{"compound": "gaseous MoF(OH)⁻", "system": "sextet, anion of: fluoro(hydroxo)molybdenum", "method": "ωB97X-D3(BJ)", "remark": "a ground state's spin is unsure", "Mo-F distance [Å]": 2.066, "Mo-O distance [Å]": 2.081, "F-Mo-O angle [degrees]": 172}
{"compound": "Si-I", "system": "Al-C pair (Al_Si–C_i), charge -1, atom: Al with 5 Si at 2.43 to 3.09 Å, part of the defect", "method": "HSE06 ΔSCF on r2SCAN geometries", "remark": "such values missed their lab check, which had only other elements; one k-point can split like atoms by about 0.3 eV", "core-level Al 2p binding-energy shift (relative to Al on Si's site at charge -1) [eV]": 0.80}
{"compound": "a-In–Ga–Zn–O with cation ratio In:Ga:Zn = 1:2:1", "system": "O atom (bonded to 2 In and 1 Zn; 2.92 Å from the defect) at an O vacancy holding two H (charge +2; as one H on metal and a hydroxyl; the missing O was bonded to 1 Ga and 3 Zn; nearest metals Zn at 1.8 Å, Zn at 1.9 Å, Zn at 2.1 Å, Ga at 2.4 Å and In at 3.4 Å)", "method": "r²SCAN", "remark": "not checked against measurements; a learned potential made the glass; without the cell's charged background, about 0.2 eV higher per unit of positive charge; with the core hole its sign may differ", "initial-state O 1s binding-energy shift (relative to its element's mean in the defect-free film) [eV]": 0.23, "initial-state O 1s binding-energy shift (relative to the same atom without the defect) [eV]": 0.28}
{"compound": "vacancy-compensated Sc-doped Pca2₁ Hf0.5Zr0.5O2, Sc on 6.25% of cation sites and vacancies on 1.56% of O sites", "system": "stress-free, one quasi-random Hf15Zr15Sc2O63 cell", "method": "r2SCAN+rVV10", "remark": "not checked against measurements", "lattice constant a [Å]": 5.241, "lattice constant b [Å]": 5.040, "lattice constant c [Å]": 5.074}
{"compound": "gaseous SbBr2(NH2)", "system": "name: amidodibromoantimony", "method": "ωB97M-V without VV10//ωB97X-D3(BJ)", "remark": "not checked against measurements", "mean static electronic polarizability [Å³]": 14.2}
{"compound": "OH-terminated amorphous SiO2 (4.1 OH nm⁻²)", "system": "N atom (in C12H34N4Zr; bonded to H, 2 C and Zr) of reacted Zr(NEtMe)4 (turned into C12H34N4Zr (with H2 from the slab, on O)), coverage 0.69 per nm²", "method": "HSE06 ΔSCF on r2SCAN+rVV10 geometries", "remark": "its lab check passed, but had no case like this; one small patch, and a learned potential made the glass; the surface is metastable, as it has a lower form; other products may be lower", "core-level N 1s binding energy (from the vacuum level of the adsorbate-free surface, calibrated to one measured line) [eV]": 406.16}
{"compound": "β-Ga2O3", "system": "C-Mg pair (C_O–Mg_Ga), in its lowest form at each charge", "method": "HSE", "remark": "the pair may not be bound; its two charges lie on unlike sites or axes; not checked against measurements", "transition level above valence band (0/-1) [eV]": 3.33, "pressure coefficient of the transition level's height above the valence band (0/-1) [meV/GPa]": 17, "pressure coefficient of the transition level's depth below the conduction band (0/-1) [meV/GPa]": 29}
{"compound": "*CH2CHC + *O → *CHCHC + *OH on Ir(211)", "method": "r2SCAN+rVV10//rev-vdW-DF2", "remark": "the same calculation in rev-vdW-DF2 missed its lab check", "activation barrier from the separately adsorbed reactants [eV]": 1.62}
{"compound": "Au2Y", "space_group": "I4/mmm", "method": "GGA-PBEsol", "lattice constant a [Å]": 3.6807, "lattice constant c [Å]": 8.9443, "experimental value": "a = 3.691, c = 8.959 Å (MoSi2 type)"}
{"compound": "vacancy-compensated Sc-doped Pca2₁ Hf0.5Zr0.5O2, Sc on 6.25% of cation sites and vacancies on 1.56% of O sites", "system": "(001) film at -2% biaxial strain, one quasi-random Hf15Zr15Sc2O63 cell, single domain, axis 1 the long one and 3 along the polarization as counted from fluorite", "method": "LDA", "remark": "not checked against measurements; functionals disagree widely", "piezoelectric constant d33,f of a clamped film (along its normal) [pm/V]": -1.99}
{"compound": "amorphous In-Ga-Zn oxide (In:Ga:Zn = 2:2:1)", "system": "O atom (bonded to 3 In and 1 Zn; to 3 In without the defect; 3.38 Å from the defect) at interstitial H (charge -1; as a hydroxyl; nearest metals In at 2.6 Å, Ga at 2.7 Å, In at 2.8 Å, In at 2.9 Å and In at 2.9 Å)", "method": "LAK on r2SCAN geometries", "remark": "such values missed their lab check; a learned potential made the glass; the structure isn't a minimum in HSE06; metals trap two of the electrons, and in HSE06 such forms are almost never as stable as charge +1; includes a lasting rearrangement of the glass", "quadrupole coupling C_Q of ¹⁷O [MHz]": -2.51}
{"compound": "H_i point defect near the interface of a-Hf0.5Zr0.5O2 on a-SiO2", "system": "1.3 Å into the amorphous SiO2 from interface 1, bonded to 1 O at charge +1, bonded to 1 Si at charge -1", "method": "r²SCAN", "remark": "one site in one model; its depth differs with its charge; the same calculation in HSE06 missed its lab check", "transition level above valence band of amorphous Hf0.5Zr0.5O2 (+1/-1) [eV]": 2.96}
{"compound": "AlCl3 on hydroxylated anatase TiO2(001) with 4.7 terminal OH per nm²", "system": "coverage 0.78 per nm², intact", "method": "RPA@PBEsol//r2SCAN+rVV10", "remark": "not checked against measurements; the real surface's reconstruction is left out; counts from the monomer, though the vapour can be largely dimers", "adsorption energy (negative if bound) [eV]": -2.06}
{"compound": "dissociation step [Mn(HO2)(H2O)5]⁺ = [Mn(HO2)(OH)(H2O)4] + H⁺ (aqueous)", "system": "ligand, in any protonation state: peroxide", "method": "PBE0-D3(BJ)/SMD//B3LYP-D4 with no outer waters and a literature proton hydration energy", "remark": "the same calculation in ωB97M-V/SMD missed its lab check; the method's mean absolute error on like measurements is 4.1 log units", "pKa at 25 °C": 14.7}
{"compound": "dissociation of adsorbed cyclo[CCCH2CHCHCHCHCH] into cyclo[CCCH2CCHCHCHCH]* and H* on Al/Ir-terminated IrAl(110)", "method": "rev-vdW-DF2", "remark": "this method missed its lab check", "activation barrier from the adsorbed reactant [eV]": 1.35}
{"compound": "a-In–Ga–Zn–O with cation ratio In:Ga:Zn = 2:1:3", "system": "O atom (bonded to 2 In and 2 Zn at 2.06 to 2.37 Å), defect-free, quenched sample 2", "method": "r²SCAN", "remark": "such values missed their lab check; a learned potential made the glass", "quadrupole coupling C_Q of ¹⁷O [MHz]": 2.67, "field-gradient asymmetry η": 0.61}
{"compound": "Al(C2H5)2(acac) adsorbed on Al/Rh-terminated RhAl(110)", "system": "acac: acetylacetonate", "method": "optB88-vdW//rev-vdW-DF2", "remark": "the same calculation in rev-vdW-DF2 missed its lab check", "adsorption energy (negative if bound) [eV]": -1.69, "formation energy (against Al(s), CH4(g), H2O(g) and H2(g)) [eV]": 4.15}
{"compound": "solid Ga(C3H9As)I3 (C3H9As has SMILES C[As](C)C)", "system": "molecular crystal, space group P-1", "method": "r2SCAN-D4//rev-vdW-DF2", "remark": "the same calculation in rev-vdW-DF2 missed its lab check on differences between like compounds; melting and decomposition are ignored; this method overstates metal-organics' vapor pressures, on average over tenfold", "log10 of the vapor pressure in Pa (25 °C)": -0.7, "log10 of the vapor pressure in Pa (100 °C)": 2.6, "log10 of the vapor pressure in Pa (150 °C)": 4.2, "log10 of the vapor pressure in Pa (200 °C)": 5.4, "sublimation temperature at a vapor pressure of 1 Torr [K]": 360}
{"compound": "GeSi3", "space_group": "P-4m2", "system": "interstitial W, an ordered alloy", "method": "HSE", "distance from the W atom to its nearest neighbour, Si (charge +1) [Å]": 2.43, "distance from the W atom to its nearest neighbour, Si (charge 0) [Å]": 2.42}
{"compound": "isolated neutral Ar–Rb atom pair", "system": "lowest electronic state found, the interaction energy over the bare nuclei's repulsion", "method": "scalar-relativistic r2SCAN", "remark": "not checked against measurements", "screening function (1.8 Å apart)": 0.00200, "screening function (2 Å apart)": 0.00116, "screening function (2.2 Å apart)": 0.000652, "screening function (2.4 Å apart)": 0.000358, "screening function (2.6 Å apart)": 0.000194, "screening function (2.8 Å apart)": 0.000105}
{"compound": "wurtzite GaN", "space_group": "P63mc", "system": "Mn on Ga's site next to interstitial H, charge +1, Cs symmetry, local vibrational mode: the highest of 4, mainly a stretch of N-H", "method": "r²SCAN", "harmonic wavenumber [cm-1]": 3413, "harmonic wavenumber (D in place of the defect's H) [cm-1]": 2485, "harmonic wavenumber (¹⁵N in place of ¹⁴N at an N 1.02 Å from the defect's H) [cm-1]": 3407}
{"compound": "Ag at an Ta site in a-Ru50Ta50", "system": "mean over sites", "method": "PBEsol on r2SCAN geometries", "remark": "not checked against measurements; a learned potential made the glass; only 2 sites gave a value; sites were chosen for an easy hop of the host's atom", "binding energy to a neighbouring Ta vacancy (positive if they attract) [eV]": 0.06, "barrier to hop into a neighbouring Ta vacancy [eV]": 0.62}
{"compound": "gas-phase reaction WF5Cl → WF5 + Cl", "method": "PBE0-D3(BJ)", "bond dissociation enthalpy at 298 K [kJ/mol]": 322.5, "reaction entropy at 298 K and 1 bar [J/(mol K)]": 160}
{"compound": "O-site Cl in amorphous In-Ga mixed oxide ([In]:[Ga] = 1:2)", "system": "mean over sites, Fermi level at the conduction band minimum, against ½Cl2 and ½O2", "method": "HISS", "remark": "a learned potential made the glass; not checked against measurements", "formation energy (charge +1) [eV]": 2.63}
{"compound": "CuAu-ordered AlAs2Ga", "system": "Ru on the Al site, an ordered alloy", "method": "r2SCAN with HSE06 band edges", "remark": "less sure for a partly filled d or f shell", "transition level above valence band (+1/0) [eV]": 0.91, "transition level below conduction band (+1/0) [eV]": 0.93, "transition level above valence band (0/-1) [eV]": 1.36, "transition level below conduction band (0/-1) [eV]": 0.49}
{"compound": "O-covered Mo(110) (0.50 ML, threefold sites, 2×1)", "system": "surface Mo atom (bonded to 2 O and 10 Mo, and to F of the adsorbate; 1.1 Å below the adsorbate-free surface's top heavy atom) beside intact adsorbed HfF4, coverage 0.89 per nm²", "method": "r2SCAN ΔSCF on r2SCAN+rVV10 geometries", "remark": "its lab check passed, but had no case like this", "core-level Mo 3d5/2 binding energy (from the Fermi level, calibrated to one measured line) [eV]": 228.31, "core-level Mo 3d5/2 binding-energy shift (relative to the substrate's own line) [eV]": 0.42, "initial-state part of the Mo 3d5/2 shift (relative to the substrate's own line) [eV]": 0.47, "final-state (screening) part of the Mo 3d5/2 shift (relative to the substrate's own line) [eV]": -0.05}
{"compound": "amorphous In-Ga oxide (In:Ga = 1:5)", "system": "O atom (bonded to 2 In and 2 Ga; to 1 In and 2 Ga without the defect; 3.98 Å from the defect) at an O vacancy holding two H (charge +2; as one H on metal and a hydroxyl; the missing O was bonded to 3 Ga; nearest metals Ga at 2.0 Å, Ga at 2.2 Å, Ga at 2.6 Å, Ga at 3.2 Å and Ga at 3.4 Å)", "method": "r²SCAN", "remark": "such values missed their lab check; a learned potential made the glass; the sign means little, as η is near 1", "quadrupole coupling C_Q of ¹⁷O [MHz]": -2.06, "field-gradient asymmetry η": 0.98}
{"compound": "wurtzite AlN co-doped with Mg (8.33% of cation sites) and Ta (4.17% of cation sites)", "system": "stress-free, one quasi-random Al42Mg4Ta2N48 cell, uniform polarization reversal through the layered hexagonal structure", "method": "r2SCAN+rVV10", "remark": "this method missed its lab check; real films switch at far lower fields", "intrinsic coercive field from the path's steepest slope (forward) [MV/cm]": 24.1, "intrinsic coercive field from the path's steepest slope (backward) [MV/cm]": 24.6}
{"compound": "isolated neutral Ni–Cu atom pair", "system": "lowest electronic state found, relative to the separate atoms", "method": "scalar-relativistic r2SCAN", "remark": "not checked against measurements", "interaction energy (0.6 Å apart) [eV]": 653.7, "interaction energy (0.7 Å apart) [eV]": 379.8, "interaction energy (0.8 Å apart) [eV]": 228.4, "interaction energy (0.9 Å apart) [eV]": 137.2, "interaction energy (1 Å apart) [eV]": 81.80, "interaction energy (1.1 Å apart) [eV]": 48.77}
{"compound": "gas-phase negative ion formation via e⁻ + ZnHF → ZnH + F⁻", "method": "ωB97M-V//ωB97X-D3(BJ)", "remark": "not checked against measurements", "thermochemical threshold energy at 0 K [eV]": 2.14}
{"compound": "amorphous Ga-Zn mixed oxide with a molar Ga-to-Zn ratio of 1:5", "system": "O atom (neighbours Zn at 1.93 Å (which has 4 O), Zn at 1.95 Å (3 O), Ga at 1.96 Å (4 O), Zn at 1.97 Å (4 O); 2.86 Å from the defect) at an O vacancy (charge +2; the missing O was bonded to 4 Zn; nearest metals Zn at 2.4 Å, Zn at 2.5 Å, Zn at 2.5 Å, Zn at 2.7 Å and Zn at 3.6 Å)", "method": "r²SCAN", "remark": "such values missed their lab check; a learned potential made the glass", "quadrupole coupling C_Q of ¹⁷O [MHz]": 2.34, "field-gradient asymmetry η": 0.41}
{"compound": "a single Ag adatom at a close-packed step of Cu(100)", "method": "transition-state theory on r2SCAN+rVV10", "remark": "this method missed its lab check on barriers", "rate per path of descending the step by a hop (25 °C) [s⁻¹]": 3.5, "rate per path of descending the step by a hop (100 °C) [s⁻¹]": 850, "rate per path of descending the step by a hop (250 °C) [s⁻¹]": 440000, "rate per path of descending the step by a hop (400 °C) [s⁻¹]": 1.4e+07}